First-principles data

| Formula | Space group | System | Theory | Remark | Result |
|---|---|---|---|---|---|
| monoclinic zirconia | - | Hf(Zr)–Mg(Zr), charge -1, spin 1/2, about C1 symmetry, nucleus: O with 3 Zr at 2.03 to 2.18 Å, 2.87 Å from the atom with the most spin | r2SCAN on HSE06 geometries | this charge is never the stable one | ¹⁷O quadrupolar coupling constant CQ -1.06 MHz; integrated spin magnetization in the atom's Voronoi volume 0.039 electrons |
| gaseous Os2(C5H4Me)2(CO)4 in the saturated vapor over solid Os2(C5H4Me)2(CO)4 | - | molecular solid, P21/c, 2 f.u. per primitive cell, assumed isostructural with the ruthenium analogue | PBE0-D4//rev-vdW-DF2 | the same calculation in rev-vdW-DF2 missed its lab check on differences between like compounds; melting and decomposition are ignored; this method overstates metal-organics' vapor pressures, on average over tenfold | amount fraction at the temperature at which the equilibrium vapour pressure is 1 Torr 1 |
| ZnSe:Cu (F-43m, N_Cu = 6.9×10²⁰ cm⁻³, 3.12% of Zn sites) | - | periodically repeated neutral dopants, lattice constants fixed at the undoped r2SCAN values, no SOC | TASK on r2SCAN geometries | not checked against measurements; its carriers are neither clearly free nor bound; the valence band edge is ill-defined | calculated mean energy of the minority-spin Cu d level in the gap (above the valence band edge) 0.120 eV; calculated bottom of the minority-spin Cu d level in the gap (above the valence band edge) -0.010 eV; calculated top of the minority-spin Cu d level in the gap (above the valence band edge) 0.270 eV; filling of the minority-spin Cu d level in the gap 71 %; share on Cu of the minority-spin Cu d level in the gap 47 % |
| β-Si3N4 | P63/m | B on Si's site next to Mg on Si's site, charge -2, spin 1/2, about Cs symmetry, nucleus: B with 4 N at 1.56 to 1.63 Å, part of the defect, 1.56 Å from the atom with the most spin | PBEsol on HSE06 geometries | - | isotropic hyperfine parameter a for ¹¹B -16.0 MHz; b(¹¹B) (A∥ = a + 2b) 2.12 MHz; boron-11 quadrupole coupling constant (QCC) 0.40 MHz; integrated spin magnetization in the atom's Voronoi volume -0.006 electrons |
| CH3CHCH2* dissociating to CH3CCH2* + H* on Al/Cu-terminated θ-CuAl2(101) | - | - | optB88-vdW//rev-vdW-DF2 | not checked against measurements | reaction energy with each species adsorbed separately -0.08 eV |
| SiH3N(CH3)2 adsorbed on the Cl-precovered (8.5 nm⁻²), Co/Si-terminated CoSi(100) surface | - | slab cell with a surface area of 1.17 nm² | rev-vdW-DF2 | the surface itself rearranges | total net Bader charge summed over the adsorbate atoms 0.11 e; change in work function due to adsorption -0.36 eV; highest adsorbate normal-mode frequency (harmonic approximation) 3013 1/cm |
| amorphous In-Ga-Zn oxide (In:Ga:Zn = 5:1:6) | - | O atom (bonded to 2 In and 2 Zn; 3.02 Å from the defect) at an O vacancy with one H 2.6 Å away (charge -1; as H on metal; the missing O was bonded to 2 In and 2 Zn; the metals nearest to the vacant site are In at 1.6 Å, In at 1.9 Å, Zn at 2.6 Å, Zn at 2.7 Å and Zn at 2.9 Å) | HSE06 on r2SCAN geometries | such values missed their lab check; a learned potential made the glass; it may ionize in a larger cell; metals trap two of the electrons, and in HSE06 such forms are almost never as stable as charge +1 | ¹⁷O C_Q -2.21 MHz |
| an extra N atom in amorphous Ta50C25N25 | - | in one cell, at the highest saddle of the easiest endless path, with nearby atoms C 1.48, Ta 2.06, Ta 2.06, Ta 2.09 Å away, without zero-point energy | RPBE on rescaled r2SCAN geometries | not checked against measurements; a cell of the glass isn't fully settled; the settled glass's own saddles weren't calculated, which makes the barrier unsure; a most stable site has a host atom moved to another place, and a lower one may have been missed; exchange with the host's own atoms wasn't searched, and may be easier; for H in metallic glasses such barriers are mostly above the measured ones; a learned potential made the glass | diffusion activation energy ED 3.25 eV |
| alpha-niobium dioxide | #88 | Se(O), 16f Wyckoff site, 3 Nb neighbours, mean distance 2.04 Å | r2SCAN with HSE06 band edges | a lower state may be missing; a further charge may be stable | only stable charge state q 0.00 e |
| amorphous In-Ga-Zn oxide (In:Ga:Zn = 1:4:1) | - | O atom (bonded to 1 In and 2 Ga; 3.44 Å from the defect) at an O vacancy holding one H (charge -1; as H on metal; the missing O was bonded to 3 Ga; nearest metals Ga at 1.7 Å, Ga at 1.7 Å, Ga at 1.7 Å, Ga at 3.5 Å and Ga at 3.7 Å) | HSE06 on r2SCAN geometries | such values missed their lab check; a learned potential made the glass; metals trap two of the electrons, and in HSE06 such forms are almost never as stable as charge +1 | ¹⁷O C_Q 5.29 MHz |
| Mo3Si | Pm-3n | Be migration by the vacancy mechanism, on Mo's site, paired with a vacancy of Mo, rich limits set by the pure elements or spontaneous vacancies, ignoring other compounds | optB86b-vdW on r2SCAN geometries | the same calculation in r2SCAN missed its lab check; an upper bound; diffusion in real samples may be far faster | Q with thermal equilibrium vacancies (Mo-rich limit) 3.47 eV; Q with thermal equilibrium vacancies (Si-rich limit) 3.06 eV |
| SOCl2 over Ir(111) partly covered by a (2×2) O adlayer of one-quarter monolayer in fcc threefold hollows | - | intact molecule, surface coverage 0.98 nm^-2 | r2SCAN+rVV10 | at best metastable, as a reacted form is lower in r2SCAN+rVV10 | closest bonding distance of adsorbate S to surface Ir 2.18 Å; maximum change in S–Cl bond length upon adsorption 0.012 Å; maximum change in S–O bond length upon adsorption -0.001 Å |